Formula, Symmetry, System, Method, Remark, Result
Hf3TiSe6Te2, P2/m, -, OFR2, -, density of states N(E) averaged over approximately E_F ± 0.4 eV 0.276 states/eV per atom
cubic francium nickel chloride (Fr₂NiCl₆), "Fm-3m, cubic", "(110) surface, film thickness 7.3 Å", r2SCAN+rVV10, -, VBM depth below vacuum 6.94 eV
tetragonal sodium actinium lead sulfide (NaAcPb₂S₄), "I4/mmm, tetragonal", "(100) surface, film thickness 5.9 Å", HSE, -, mean nearest-neighbour distance 2.762 Å; vertical distance between the film's topmost and bottommost nuclei 3.328 Å; shortest interatomic distance d_min 2.685 Å
monoclinic ordered Sn₀.₆Ge₀.₄, "C2, monoclinic", "neutral Ge vacancy (site 2 of 4), 30-atom simulation cell, Ge-rich chemical potentials", HSE, doubtful: it includes the strain energy of another functional's geometry, defect formation energy 2.17 eV
rhombohedral Sc-Pt-Au-Zn compound Sc₄PtAu₂Zn, "R-3m, rhombohedral", "Ga-for-Pt substitution, 1-in-4 replacement", r²SCAN, -, substitution energy E_sub 1.47 eV
Zr5C4N, Immm, -, r²SCAN, -, crystal density 6.674 g/cm³; mean nearest-neighbour distance 2.326 Å; cell length a 3.319 Å; b-axis length 4.682 Å; cell length c 16.59 Å; average distance d_avg from Zr to the 6 nearest atoms 2.345 Å
Ba2GaSn6, Fm-3m, "(110) surface, 14.4 Å film", HSEsol, doubtful: it includes the strain energy of another functional's geometry, surface energy per unit area 0.40 J/m2
PdRh2Se4, I41/amd, -, DFT-LDA, -, density of states N(E) averaged over approximately E_F ± 0.4 eV 0.535 states/eV per atom